First-principles data

Task: estimate the DFT-r2SCAN result for Dy2Ti2O7 (Fd-3m).
Answer: ρ 6.89 g/cm3 and energy relative to the most stable decomposition products 13 meV per atom
As measured, it has a density of 6870 kg/m³.

Task: estimate the r²SCAN+rVV10 result for Cs4Ta2S11 (Pca21).
Answer: ρ 4.10 g/cm3, energy relative to the most stable decomposition products 2 meV per atom and cohesive energy (E_coh) 4.30 eV per atom

Task: estimate the DFT-r2SCAN result for Tl31Ga(P2O7)8 (P3) (spin-restricted).
Answer: ρ 7.41 g/cm3 and cohesive energy (E_coh) 4.49 eV per atom

Task: estimate the DFT-PBEsol result for Ti5Ta2N8 (P-1).
Answer: ρ 7.86 g/cm3, energy relative to the most stable decomposition products 24 meV per atom and Fermi-level density of states 0.29 per eV per atom

Q: What does DFT-r2SCAN give for FeRhB (Cmcm)?
A: The ρ is 9.13 g/cm3, the cohesive energy (E_coh) is 5.58 eV per atom and the Fermi-level density of states is 0.588 per eV per atom.

Task: estimate the DFT-r2SCAN result for Li8Ca5MgSi4N12 (P2/m).
Answer: ρ 2.84 g/cm3, energy relative to the most stable decomposition products 7 meV per atom and cohesive energy (E_coh) 4.50 eV per atom

Task: estimate the DFT-r2SCAN result for Ti25Mo5N29 (P4).
Answer: ρ 6.06 g/cm3, energy relative to the most stable decomposition products 13 meV per atom, cohesive energy (E_coh) 6.52 eV per atom and Fermi-level density of states 0.42 per eV per atom

Q: What does DFT-r2SCAN give for half-Heusler ZrPdSn?
A: The ρ is 8.18 g/cm3, the energy relative to the most stable decomposition products is -164 meV per atom and the cohesive energy (E_coh) is 5.21 eV per atom.
When it is measured, the density is 8.32 g/cm³ (AgAsMg type, powder, X-ray density).

Q: What does DFT-r2SCAN give for Co2BeSi (Fm-3m)?
A: The ρ is 6.85 g/cm3, the energy relative to the most stable decomposition products is -53 meV per atom, the cohesive energy (E_coh) is 4.96 eV per atom and the Fermi-level density of states is 0.28 per eV per atom.

Q: What does DFT-r2SCAN give for Ra3H (P6_322)?
A: The ρ is 5.60 g/cm3, the energy relative to the most stable decomposition products is 63 meV per atom, the cohesive energy (E_coh) is 1.82 eV per atom and the Fermi-level density of states is 0.51 per eV per atom.

Task: estimate the DFT-r2SCAN result for ZrGe2 (P6_222).
Answer: ρ 7.23 g/cm3, energy relative to the most stable decomposition products 118 meV per atom, cohesive energy (E_coh) 4.99 eV per atom and Fermi-level density of states 0.37 per eV per atom

Q: What does r²SCAN+D4 give for Ra5Hg3Sb (Cmmm)?
A: The ρ is 8.06 g/cm3, the energy relative to the most stable decomposition products is 54 meV per atom and the Fermi-level density of states is 0.59 per eV per atom.

Task: estimate the DFT-r2SCAN result for KLa6O9 (R-3m).
Answer: ρ 5.66 g/cm3, energy relative to the most stable decomposition products 85 meV per atom, cohesive energy (E_coh) 6.49 eV per atom and Fermi-level density of states 0.06 per eV per atom

Q: What does DFT-r2SCAN give for AgCuCdSiSe4 (I-4)?
A: The ρ is 5.45 g/cm3, the energy relative to the most stable decomposition products is 11 meV per atom and the cohesive energy (E_coh) is 3.28 eV per atom.

Q: What does r²SCAN+rVV10 give for InTaS2 (P-6m2)?
A: The ρ is 7.50 g/cm3, the energy relative to the most stable decomposition products is 37 meV per atom, the cohesive energy (E_coh) is 5.27 eV per atom and the Fermi-level density of states is 0.33 per eV per atom.

Task: estimate the r²SCAN+rVV10 result for K3Hg (Cmcm).
Answer: ρ 2.58 g/cm3, energy relative to the most stable decomposition products 31 meV per atom, cohesive energy (E_coh) 0.97 eV per atom and Fermi-level density of states 0.65 per eV per atom